Calculations on trigonal Cd4SSe2Te [P3m1] (-0.5% biaxial strain in the (0001) plane) with DFT-r2SCAN yield a lattice strain perpendicular to the (0001) planes of 0.453 %.

Calculations on trigonal GaIn3Se2S2 [P3m1] (+3% biaxial strain in the (0001) plane) with PBE+D3(BJ) yield a lattice strain perpendicular to the (0001) planes of -2.085 %.